GaMnNiRu (F4̄3m, cubic), (110) facet, 8.3 Å thick film by r2SCAN → E_surf 2.04 J m-2
AsCuSe₂ (Pna2₁, orthorhombic), (100) facet, 7.6 Å thick film by PBEsol → E_surf 0.14 J m-2
HgSSe₂Zn₂ (Imm2, orthorhombic), (010) facet, 4.0 Å thick film by HSE06 → E_surf 0.22 J m-2
NpOSe (P4/nmm, tetragonal), Cl_Se, substituted fraction x = 1/8 by PET-OMat-S (machine-learned potential) → substitution energy -1.25 eV
ScTi2Co3 (P4/mmm), (101) surface, 11.3 Å film by SevenNet-0 (machine-learned potential) → E_surf 1.87 J m-2
Au₃In₄Sb₂ (Immm, orthorhombic), (010) facet, 4.7 Å thick film by HSE06 → work function 4.50 eV
PtSe₂Te₂Zr (P3m1, trigonal), As_Se (next to 3 Zr), substituted fraction x = 1/8 by vdW-DF-C09 (remark: doubtful: it includes the strain energy of another functional's geometry) → substitution energy 1.23 eV
TaCoCuAl (F-43m), (110) surface, 10.5 Å film by HSE06 → calculated bandgap energy 0.00 eV
RbKCdO2 (I4mm) by HSE06 → cell length a 4.054 Å, cell length c 14.39 Å, theoretical density 3.778 g/cm^3, mean distance to the closest neighbouring atom 2.282 Å, separation of the closest pair of atoms 1.967 Å
Te₂Y (P4/nmm, tetragonal) by WC → DOS near E_F (about ±0.2 eV) 0.190 states/eV per atom
NaAlAsO4F (C2/c) by PBEsol → formation enthalpy -2.23 eV atom⁻¹
F₆SnZn (R3̄, rhombohedral), Ga_Sn, substituted fraction x = 1/4 by PBEsol → net spin magnetic moment per cell 1 μB, highest spin moment of any atom 0.094 μB
ferropseudobrookite (FeO₅Ti₂), (001) facet, 15.0 Å thick film by PBEsol → work function 3.75 eV
MgMnSi (P4/nmm, tetragonal), (100) facet, 9.5 Å thick film by PBEsol → E_surf 1.79 J m-2
AlB₂InN₄ (Pm, monoclinic), V_B⁰ (site 1 of 2), 32 atoms/cell by r2SCAN → average outward movement of the atoms coordinating the defect site 0.299 Å, maximum host-atom displacement 0.482 Å
Nb2Rh5Pt5 (C2/m), (100) surface, 10.4 Å film by PET-MAD-S 1.6 (machine-learned potential) → E_surf 2.34 J m-2
AsScTe, (010) surface slab, around 8 Å in thickness, indices relative to the ordered structure's axes, outermost As exchanged for P by HSEsol → calculated bandgap energy 0.42 eV
As₂In₅P₃ (C2, monoclinic) by SevenNet-l3i5+D3(BJ) (machine-learned potential) → formation enthalpy -0.19 eV atom⁻¹
Al₃FeRh₂ (P4/mmm, tetragonal), (110) facet, 8.3 Å thick film by r2SCAN → DOS near E_F (about ±0.2 eV) 0.541 states/eV per atom, spin polarization near E_F -30.49 %, highest spin moment of any atom 2.468 μB
Au₃Pd₄Sn₂ (C2/m, monoclinic), (001) facet, 8.4 Å thick film by optPBE-vdW (remark: doubtful: it includes the strain energy of another functional's geometry) → E_surf 1.19 J m-2
Cu₃Ti (P6₃/mmc, hexagonal), (101̄0) facet, 9.2 Å thick film by r2SCAN → mean distance to the closest neighbouring atom 2.480 Å, distance between the top and bottom atomic planes of the slab 7.186 Å, separation of the closest pair of atoms 2.429 Å
InS₃YZn (Cmcm, orthorhombic), Cd_Zn, substituted fraction x = 1/6 by PET-MAD-S 1.6 (machine-learned potential) → substitution energy 0.58 eV
ferroelectric LiO₃Ta (R3c, rhombohedral) by HSE06 → calculated largest E_g near the Fermi energy 5.429 eV, calculated ε(lowest unoccupied) − ε(highest occupied) 5.429 eV; vs experimental value: band gap = 4.7 eV
TaIrSi (Pnma), (001) surface, 3.6 Å film by HSE06 (remark: doubtful: it includes the strain energy of another functional's geometry) → E_surf 2.95 J m-2